Computed values

Formula, System, Functional, Remark, Result
AlH₂I adsorbate on Mo(110), -, rev-vdW-DF2, this method missed its lab check; a bond is so stretched that an adsorbate may be little more than its pieces, binding energy to the surface (negative if bound) -3.75 eV; formation energy referenced to solid Al and gas-phase HI and H₂ -3.80 eV
"pyridine adsorbed on 4H-SiC(0001), with one OH on each top Si atom", "undissociated, 1.02 molecules/nm²", ωB97M-V//r²SCAN+rVV10, not checked against measurements; an idealized termination, ΔE_ads (negative means binding) -0.50 eV
"HF adsorbate on a bare silicon (100) substrate, p(2×2) buckled-dimer surface", "undissociated, 0.85 molecules/nm²", RPBE-D3//r²SCAN+rVV10, "the same calculation in r2SCAN+rVV10 missed its lab check; at best metastable, as a reacted form is lower in r2SCAN+rVV10", ΔE_ads (negative means binding) -0.19 eV
AlH3(N(CH3)3) adsorbed on Al/Ni-terminated NiAl(110), -, optB88-vdW//rev-vdW-DF2, the same calculation in rev-vdW-DF2 missed its lab check, "binding energy to the surface (negative if bound) -1.83 eV; E_f (vs. Al(s), CH₄(g), NH₃(g), H₂(g)) 0.56 eV"
HfCp(NMe2)3 adsorbed on bare Co(0001), "coverage 0.68 per nm², intact", r²SCAN+rVV10, this method missed its lab check, ΔE_ads (negative means binding) -2.28 eV
N adatom on clean GaN(10-10), coverage of 1.01 × 10¹⁴ cm⁻², RPBE-D3//r²SCAN+rVV10, "not checked against measurements; at best metastable, as a reacted form is lower in r2SCAN+rVV10; a bond of the surface opens", "ΔE_ads (negative means binding) -2.73 eV; adsorption energy E_ads, with ½ E(N₂) as the adsorbate reference 2.33 eV"
SiH3(NEt2) adsorbed on a free monolayer of MoS2, "undissociated, 0.72 molecules/nm²", r²SCAN+rVV10, not checked against measurements, ΔE_ads (negative means binding) -0.51 eV
HI on fluorinated α-Al₂O₃(0001) with 15.3 bridging F/nm², "undissociated, 0.73 molecules/nm²", RPBE-D3//r²SCAN+rVV10, not checked against measurements, ΔE_ads (negative means binding) -0.18 eV
"BCl3 adsorbed on bare α-quartz SiO2(0001), closed by siloxane bridges", "coverage 0.70 per nm², intact", ωB97M-V//r²SCAN+rVV10, not checked against measurements, ΔE_ads (negative means binding) -0.37 eV
SiCl4 adsorbed on β-Si3N4(0001) with 6.0 F and 6.0 NH per nm², "coverage 0.67 per nm², intact", r²SCAN+rVV10, not checked against measurements, ΔE_ads (negative means binding) -0.39 eV
CoCp(CO)2 adsorbed on bare Ru(0001), "undissociated, 0.99 molecules/nm²", r²SCAN+rVV10, "this method missed its lab check; at best metastable, as a reacted form is lower in r2SCAN+rVV10", ΔE_ads (negative means binding) -3.85 eV
BMe3 adsorbed on bare Cu(111), "undissociated, 1.14 molecules/nm²", vdW-DF2, the same calculation in r2SCAN+rVV10 missed its lab check, ΔE_ads (negative means binding) -0.33 eV
"Ti(OiPr)4 adsorbed on hydroxylated monoclinic ZrO2(-111), with 4.5 bridging OH per nm²", "coverage 0.56 per nm², intact", rev-vdW-DF2//r²SCAN+rVV10, not checked against measurements; a bond of the surface opens, ΔE_ads (negative means binding) -2.60 eV
"AlMe2Cl adsorbed on bare CoSi2(111), ending in a Si-Co-Si trilayer", "undissociated, 0.91 molecules/nm²", vdW-DF2, "not checked against measurements; counts from the monomer, though the vapour can be largely dimers; at best metastable, as a reacted form is lower in r2SCAN+rVV10", ΔE_ads (negative means binding) -0.40 eV
hydroxylated monoclinic HfO₂(-111) (2.3 terminal OH and 2.3 bridging OH per nm²) with adsorbed WF₆, "undissociated, 0.76 molecules/nm²", rev-vdW-DF2//r²SCAN+rVV10, not checked against measurements, ΔE_ads (negative means binding) -1.97 eV
Al(N(CH3)2)2(acac) adsorbed on Al-terminated RuAl(100), acac: acetylacetonate, r²SCAN+rVV10//rev-vdW-DF2, the same calculation in rev-vdW-DF2 missed its lab check, "binding energy to the surface (negative if bound) -3.45 eV; formation energy with Al(s), CH₄(g), H₂O(g), NH₃(g) and H₂(g) as reference species 4.44 eV"
Mo(C₆H₆)₂ on Si-terminated tetragonal MoSi₂(112), -, rev-vdW-DF2, this method missed its lab check, binding energy to the surface (negative if bound) -1.07 eV; formation energy referenced to solid Mo and gas-phase CH₄ and H₂ 13.15 eV
"SiMe3(OEt) adsorbed on Si0.5Ge0.5(100)-(2×1), with one H on each dimer atom", "undissociated, 0.82 molecules/nm²", ωB97M-V//r²SCAN+rVV10, not checked against measurements; one random arrangement of the alloy, ΔE_ads (negative means binding) -0.53 eV
"2,2,6,6-tetramethyl-3,5-heptanedione (enol) adsorbed on bare W(110)", "undissociated, 0.67 molecules/nm²", r²SCAN+rVV10, this method missed its lab check, ΔE_ads (negative means binding) -3.15 eV
chlorine adatom on iodine-precovered iridium (111) (5.8 × 10¹⁴ I atoms/cm²), periodic surface cell of 1.03 square nanometres, RPBE//rev-vdW-DF2, the same calculation in rev-vdW-DF2 missed its lab check on clean surfaces, binding energy to the surface (negative if bound) -2.36 eV; ΔΔE_ads vs. clean surface (positive = weaker binding) 0.20 eV
"cyclo[CH₂CH₂CH₂CH₂CH₂CH₂CHCH]/PtSi(011), Si-terminated (axes b < a < c)", -, RPBE//rev-vdW-DF2, the same calculation in rev-vdW-DF2 missed its lab check, binding energy to the surface (negative if bound) -0.93 eV; formation energy ΔEf with respect to gaseous CH₄ and H₂ 7.14 eV
RuO₄ on clean anatase TiO₂(101), "undissociated, 0.86 molecules/nm²", RPA@PBEsol//r²SCAN+rVV10, not checked against measurements, ΔE_ads (negative means binding) -0.62 eV
adsorbed SiH₄ on Si-terminated Mo₅Si₃(110), -, RPBE//rev-vdW-DF2, "the same calculation in rev-vdW-DF2 missed its lab check; some starts fell apart, so it may be short-lived", binding energy to the surface (negative if bound) -0.52 eV
MoO₂Cl₂ on pristine cubic (bixbyite) Y₂O₃(111), "undissociated, 0.52 molecules/nm²", r²SCAN+rVV10, "not checked against measurements; partly dissociated, with a bond stretched by over 18%; at best metastable, as a reacted form is lower in r2SCAN+rVV10", ΔE_ads (negative means binding) -3.36 eV
"SiH4 adsorbed on Ge(100)-(2×1), with one H on each dimer atom", "coverage 0.78 per nm², intact", RPA+rSE@PBEsol//r²SCAN+rVV10, not checked against measurements, ΔE_ads (negative means binding) -0.23 eV
"NH₂ on clean NiSi(010) (Pnma setting, b the shortest axis)", "undissociated, 0.89 molecules/nm²", rev-vdW-DF2, "not checked against measurements; may include a relaxation of the slab itself; the thin slab distorts; the surface is metastable, as it has a lower form", ΔE_ads (negative means binding) -3.56 eV
RhCl(CO)₂ on Rh(111) with 6.0 preadsorbed CH₃ per nm², periodic surface cell of 1.01 square nanometres, r²SCAN+rVV10//rev-vdW-DF2, the same calculation in rev-vdW-DF2 missed its lab check on clean surfaces; the search may have missed a lower arrangement of the layer; the slab's lower magnetic state isn't used, binding energy to the surface (negative if bound) -3.58 eV; ΔΔE_ads vs. clean surface (positive = weaker binding) 0.56 eV
CH₃Cl on the Ru/Si-terminated CsCl-type RuSi(110) surface, -, rev-vdW-DF2, this method missed its lab check, "binding energy to the surface (negative if bound) -0.48 eV; formation energy taking CH₄(g), HCl(g) and H₂(g) as reference states 0.37 eV"
"CH₄/Al(111), clean surface", "undissociated, 0.91 molecules/nm²", vdW-DF2, the same calculation in r2SCAN+rVV10 missed its lab check, ΔE_ads (negative means binding) -0.13 eV
pyridine adsorbed on bare Ni(111), "coverage 1.20 per nm², intact", vdW-DF2, the same calculation in r2SCAN+rVV10 missed its lab check, ΔE_ads (negative means binding) -0.25 eV
N2 adsorbed on Al-terminated Al3Ta(110), -, r²SCAN+rVV10//rev-vdW-DF2, the same calculation in rev-vdW-DF2 missed its lab check, binding energy to the surface (negative if bound) -0.02 eV; formation energy ΔEf with respect to gaseous NH₃ and H₂ 1.97 eV
clean beta-phase Ga₂O₃(010) substrate after BF₃ adsorption, "undissociated, 0.73 molecules/nm²", rev-vdW-DF2//r²SCAN+rVV10, "not checked against measurements; the surface is metastable, as it has a lower form", ΔE_ads (negative means binding) -2.06 eV